{"compound": "F5 H3 Lu8 O8", "space_group": "R3m, rhombohedral", "method": "PBEsol", "mean electron mass [m_e]": 1.70}
{"compound": "Ti₂GaC MAX phase", "space_group": "P6₃/mmc, hexagonal", "system": "Sn replacing Ga, 1/8 substitution", "method": "r2SCAN", "lattice constant a [Å]": 3.078, "lattice constant c [Å]": 13.42, "mean distance from the doped site to its 12 nearest neighbours [Å]": 2.978, "change in volume per atom [%]": 1.139}
{"compound": "Mg3CdSn2O8", "space_group": "C2/m", "system": "Nb substituting for Sn, 1 in 4", "method": "HISS", "calculated gap between filled and empty levels [eV]": 2.066, "net spin moment of the cell [μB]": 1}
{"compound": "FeCo2B", "space_group": "Pnma", "system": "(010) surface, 6.5 Å film", "method": "HSE06", "remark": "doubtful", "work function [eV]": 4.02}
{"compound": "Th3P4-type trihafnium tetranitride", "system": "Na replacing Hf, 1/12 substitution", "method": "HSE06", "calculated widest gap near the Fermi level [eV]": 2.264, "calculated gap between filled and empty levels [eV]": 0.000, "observed": "undoped Hf3N4 (cubic (c-Hf3N4), I-43d): band gap = 1.8 eV"}
{"compound": "Au2 Nb1", "space_group": "P6/mmm, hexagonal", "system": "Ti replacing Au, 1/18 substitution", "method": "PET-OMat-S (machine-learned potential)", "substitution energy [eV]": 0.49}
{"compound": "CaLa2Zn", "space_group": "P4mm", "system": "(110) surface, 5.2 Å film", "method": "r2SCAN+SOC", "calculated band gap [eV]": 0.00}
{"compound": "In1 La2 Zn2", "space_group": "P4/mbm, tetragonal", "method": "r2SCAN+SOC", "energy of formation [eV/atom]": -0.48}
{"compound": "Rh3 Sn4", "space_group": "R-3m, rhombohedral", "method": "SevenNet-l3i5 (machine-learned potential)", "energy of formation [eV/atom]": -0.41}
{"compound": "VIrGa", "system": "(10-10) film, about 12 Å thick (on the ordered crystal's own axes), with Si for the outermost Ga", "method": "PBEsol", "mean distance to the nearest neighbour [Å]": 2.539, "height between the outermost atoms [Å]": 10.55, "distance from a replaced site to the nearest atom of the rest of the film [Å]": 2.519}
{"compound": "ordered Mg₀.₇₅Zn₀.₂₅Pt", "space_group": "Fmmm, orthorhombic", "method": "BLYP", "calculated band gap [eV]": 0.00}
{"compound": "Cr1 F5 S1 Zn1", "space_group": "P1, triclinic", "system": "neutral O interstitial, 32-atom simulation cell", "method": "PBEsol", "net spin moment of the cell [μB]": 12, "largest spin moment on one atom [μB]": 2.489}
{"compound": "Al1 Cl6 Cs2 Rb1", "space_group": "Fm-3m, cubic", "system": "neutral Rb self-interstitial, 30-atom simulation cell", "method": "LDA", "net spin moment of the cell [μB]": 0.981, "largest spin moment on one atom [μB]": 0.687}
{"compound": "Cd1 Cl6 K1 Sb1(11-20) surface", "space_group": "P312, trigonal", "system": "slab thickness = 6.8 Å", "method": "N12", "remark": "doubtful: it includes the strain energy of another functional's geometry", "surface energy [J/m2]": 0.05}
{"compound": "ordered Sc₀.₅Ga₀.₅N", "space_group": "R-3m, rhombohedral", "system": "neutral vacancy on the Ga sublattice, 28-atom simulation cell", "method": "r2SCAN", "mean outward shift of the defect site's first shell of neighbours [Å]": 0.142, "largest shift of a host atom [Å]": 0.148}
{"compound": "Nb3Se5", "space_group": "P1", "system": "neutral Nb vacancy (site 5 of 6), 48-atom cell, Nb-rich", "method": "OFR2", "remark": "doubtful: it includes the strain energy of another functional's geometry", "defect formation energy [eV]": 3.74}